Simulation summary

ordered In0.75Ga0.25Se in #156 was studied in PBE0, where its calculated band gap equals 1.80 eV. ordered Ga0.5Al0.5N in #156 (biaxially strained by +2% in the (0001) plane) was studied in WC, where its calculated band gap equals 2.62 eV. Within MS2, AlLuO3 in P3m1 is found to have a calculated band gap of 3.32 eV. ordered MoS1.75Se0.25 in #6 was studied in GFN1-xTB (tight binding) (remark: doubtful: it relaxed to a cell whose proportions differ from the given one's by over 8%), where its calculated band gap equals 0.90 eV. SnC in #186 was studied in GW (G0W0 from PBEsol), where its calculated band gap equals 1.38 eV. ordered Sn0.25Ge0.25Si0.5O2 in #5 (+1.6% strain applied along the [100] axis) was studied in HSE06@PBE, where its calculated band gap equals 5.34 eV. CoCu3Sn4 in P3m1 (on the lattice of CoCu3In4) was studied in DFT (PBEsol), where its calculated band gap equals 0.00 eV. Within DFT (PBEsol), CdZnTe2 in P3m1 is found to have a calculated band gap of 0.75 eV. AlNbO4 in #65 (+2% strain applied along the [001] axis) was studied in HSE06@PBE, where its calculated band gap equals 3.57 eV. ZnSe was studied in HSE06@PBE, where its calculated band gap equals 2.12 eV. Experiment gives it a band gap of 2.6 eV (0 K). Within DFT (PBEsol), Pd4Al3Pb in R3 is found to have a calculated band gap of 0.00 eV. In2GeSiO7 in Cm was studied in MS2, where its calculated band gap equals 2.78 eV. ordered TaReSe0.5Te3.5 in #156 (at 3 GPa) was studied in rVV10, where its calculated band gap equals 0.00 eV. Within DFT (PBE), γ′-Fe4C in #221 (uniaxial strain ∥ [110]: +2.4%, transverse dimensions constant) is found to have a calculated band gap of 0.00 eV. Within r2SCAN+rVV10, Pb2Hf2N3F3 in #47 (at 12 GPa) is found to have a calculated band gap of 0.00 eV. Within hybrid DFT (HSE06), SnPb2Se2Te in #156 is found to have a calculated band gap of 0.44 eV. Ni3S4 in #227 was studied in WC, where its calculated band gap equals 0.00 eV. CoNiGeSi in P21 (-1% biaxial strain in the (100) plane) was studied in DFT (PBE), where its calculated band gap equals 0.00 eV. Within HSE06@PBE, ordered Cs0.5K0.5SnCl3 in #123 is found to have a calculated band gap of 1.07 eV. rhombohedral WS2 (biaxially strained by -3.6% in the (0001) plane) was studied in HSE06@PBE, where its calculated band gap equals 1.47 eV. Experiment gives unstrained WS2 (3R, R3m) an optical gap of 2.07 eV. Within DFT (PBE), ordered AgTa0.5Nb0.5O3 in #146 is found to have a calculated band gap of 1.69 eV. Sr2HfPbO6 in #225 (at 5 GPa) was studied in DFT (LDA), where its calculated band gap equals 3.04 eV. AlB3N3P in #25 was studied in PBE+D3(BJ), where its calculated band gap equals 1.47 eV. Sc2InGaO6 in Cm was studied in hybrid DFT (HSE06), where its calculated band gap equals 4.62 eV.